A recoiling Ge atom in Ge (Fd-3m) (bonded to 4 Ge, 144-atom cell at 0 K, kicked along [0.69 1 -0.38], 54° from pointing at a bonded neighbour, on a line that passes 1.3 Å from the Ge atom 4.5 Å ahead, one trajectory after a recoil of 27.1 eV) was studied in r²SCAN (remark: not checked against measurements; may depend on the cell's size, as an interstitial ended nearer an image of its vacancy), where its stored energy E_stored of the displacement damage after structural relaxation equals 6.22 eV.